crystal	space group	theory	result
tetragonal SrCu2As2	P4/nmm	r²SCAN	volume 19 Å³/atom
tetragonal CaPd8Zn4	I4/mmm	r²SCAN	absorption of a small sphere in water (400 to 700 nm) 18 μm²/μm³; absorption of a small sphere in water (700 to 1350 nm) 5.9 μm²/μm³
trigonal Pb2As2Po5	P-3m1	r2SCAN+rVV10	volume 32 Å³/atom
monoclinic Ba6AuSe2I3	C2/m	r2SCAN+rVV10	formation energy -1.7 eV/atom
hexagonal LaMgNi	P-62m	r²SCAN	mean Bader basin volume (La) 25.2 Å³; mean Bader basin volume (Mg) 9.4 Å³; mean Bader basin volume (Ni) 32.1 Å³
tetragonal Sc3ZrPt4	I4/mmm	r²SCAN	plasma frequency 6.23 eV; rms Fermi velocity 6.16 ×10⁵ m/s; resistivity times mean free path 8.15 ×10⁻¹⁶ Ω m²; lowest plasma frequency 5.95 eV; highest plasma frequency 6.37 eV; resistivity times mean free path along best axis 7.94 ×10⁻¹⁶ Ω m²
monoclinic Cs3Dy2YTe6	C2/m	r2SCAN+rVV10	volume 39 Å³/atom
monoclinic Ti3CoPt	P21/m	r²SCAN	mean Bader charge (Ti) 1.22 e; mean Bader charge (Co) -1.21 e; mean Bader charge (Pt) -2.44 e
hexagonal NiSn3	P63/m	r²SCAN	shear modulus 34.0 GPa; Young's modulus 86.8 GPa; Poisson ratio 0.28; density 7.90 g/cm³; hydrostatic bulk modulus 64.9 GPa; universal anisotropy index 0.16
monoclinic Cs2Ge2S5	C2/c	r2SCAN+rVV10	elastic constant (C46) 0.9 GPa
trigonal Tl3NiMn2F9	P-3m1	r2SCAN+U	calculated band gap 3.5 eV
Zr3NiGe3	C2/m	r²SCAN	interband ε2 (3 eV) 15; interband ε2 (5 eV) 12